Calculated properties

- amorphous InGaZnO4 of low density (5.53 g/cm³), O atom (bonded to 2 In, 1 Ga and 1 Zn; 3.56 Å from the defect) at an O vacancy (charge +2; the missing O was bonded to 3 In and 1 Ga; nearest metals In at 1.7 Å, Ga at 2.5 Å, In at 2.5 Å, In at 2.6 Å and Zn at 3.0 Å): r2SCAN meta-GGA (remark: such values missed their lab check; a learned potential made the glass; includes a lasting rearrangement of the glass) quadrupole coupling C_Q of ¹⁷O 1.89 MHz, field-gradient asymmetry η 0.57